Computed values

With PET-OMat-S (machine-learned potential), we obtain for AgCrS2 (space group R3m) (-1% uniaxial strain along [0001]) a strain energy of 0.679 meV per atom and a tension-positive uniaxial stress of -1.158 GPa.
Calculations on trigonal Al2Cu (space group #164) ((0001) in-plane biaxial strain of -1%) with PET-OMat-S (machine-learned potential) yield a strain energy of 1.508 meV per atom and an average of the two in-plane principal stresses (tension taken as positive) of -1.653 GPa.
With MACE-MPA-0 (machine-learned potential), we obtain for orthorhombic O2Si (space group #33) (uniaxially strained by +3% along [001]) a strain energy of 2.861 meV per atom and a tension-positive uniaxial stress of 1.942 GPa.
With PET-OMAD-S+D3(BJ) (machine-learned potential), we obtain for trigonal As5Ga6P (space group #156) ((10-10)-plane biaxial strain: +2.4%, cell clamped out of plane) a strain energy of 12.64 meV per atom and an average of the two in-plane principal stresses (tension taken as positive) of 3.724 GPa.
With GGA-PBE, we obtain for orthorhombic O3PbTi (space group #38) ((001) in-plane biaxial strain of -0.75%) a strain energy of 1.507 meV per atom and an average of the two in-plane principal stresses (tension taken as positive) of -2.224 GPa.
Calculations on cubic O3SrTi (uniaxially strained by +1.6% along [110]) with LDA yield a strain energy of 2.838 meV per atom and a tension-positive uniaxial stress of 4.972 GPa.
With MACE-MPA-0 (machine-learned potential), we obtain for tetragonal RuTa (space group #123) ((001) in-plane biaxial strain of -1%) a strain energy of 3.903 meV per atom and an average of the two in-plane principal stresses (tension taken as positive) of -4.015 GPa.
Calculations on rhombohedral AlC2Hf (space group #166) ((0001) in-plane biaxial strain of -1%) with MACE-MPA-0 (machine-learned potential) yield a strain energy of 3.205 meV per atom and an average of the two in-plane principal stresses (tension taken as positive) of -4.503 GPa.
Calculations on L21 AgAuZn2 ((001) in-plane biaxial strain of +2.4%) with BLYP (remark: doubtful) yield a strain energy of -2.827 meV per atom.
With PET-OMat-S (machine-learned potential), we obtain for monoclinic AlAsCr2 (space group #4) ((100) in-plane biaxial strain of -1.5%) a strain energy of 3.943 meV per atom and an average of the two in-plane principal stresses (tension taken as positive) of -3.188 GPa.
With MACE-MPA-0 (machine-learned potential), we obtain for monoclinic Cd2MgO5Zn2 (space group #12) (uniaxially strained by -0.75% along [100]) a strain energy of 0.293 meV per atom and a tension-positive uniaxial stress of -1.084 GPa.
With PET-MAD-S 1.6 (machine-learned potential), we obtain for tetragonal Pb2Se2SnTe (space group #107) (-2.25% strain along [100], no Poisson relaxation) a strain energy of 6.259 meV per atom and a tension-positive uniaxial stress of -1.464 GPa.